First-principles data

DFT-r2SCAN run on orthorhombic perovskite PrGaO3 finished: theoretical density = 7.33 g cm⁻³, energy above the convex hull of competing phases = -10 meV per atom; vs expt.: density = 7.399 g/cm³ (perovskite, from unit-cell volume)
DFT-r2SCAN run on tetragonal Au4Zn3Al5 (space group P-42m, #111) finished: theoretical density = 8.53 g cm⁻³, energy above the convex hull of competing phases = 24 meV per atom, cohesive energy of the solid = 3.36 eV per atom, DOS at E_F = 0.35 per eV per atom
rev-vdW-DF2 run on monoclinic CdZnOF2 (space group Cc, #9) finished: theoretical density = 5.72 g cm⁻³, energy above the convex hull of competing phases = 110 meV per atom
r²SCAN+rVV10 run on tetragonal Li4SrN2 (space group I4_1/amd, #141) finished: theoretical density = 2.48 g cm⁻³, energy above the convex hull of competing phases = -14 meV per atom, cohesive energy of the solid = 3.13 eV per atom
r²SCAN+rVV10 run on monoclinic PbZn5P2Br6 (space group Pm, #6) finished: theoretical density = 4.72 g cm⁻³, energy above the convex hull of competing phases = 44 meV per atom, cohesive energy of the solid = 2.68 eV per atom
DFT-r2SCAN run on tetragonal CsNi2S2 (space group I4/mmm, #139) finished: theoretical density = 5.04 g cm⁻³, energy above the convex hull of competing phases = 79 meV per atom, cohesive energy of the solid = 3.91 eV per atom, DOS at E_F = 0.72 per eV per atom
DFT-PBEsol run on trigonal KSrCu (space group P-3m1, #164) finished: theoretical density = 2.54 g cm⁻³, DOS at E_F = 0.66 per eV per atom
r²SCAN+rVV10 run on BiB3S6 (space group R3) finished: theoretical density = 3.25 g cm⁻³, energy above the convex hull of competing phases = 40 meV per atom, cohesive energy of the solid = 4.42 eV per atom